Computed values

According to r2SCAN meta-GGA, an O atom (bonded to 1 In, 1 Ga and 1 Zn; to 1 In and 2 Ga without the defect; 2.22 Å from the defect) at an O vacancy (charge +2; the missing O was bonded to 3 In and 1 Zn; nearest metals Zn at 1.7 Å, In at 2.2 Å, In at 2.3 Å, Ga at 3.1 Å and Ga at 3.3 Å) in non-crystalline InGaZnO4 (remark: such values missed their lab check; a learned potential made the glass; includes a lasting rearrangement of the glass) has a ¹⁷O C_Q of -4.44 MHz and an EFG asymmetry parameter η of 0.59.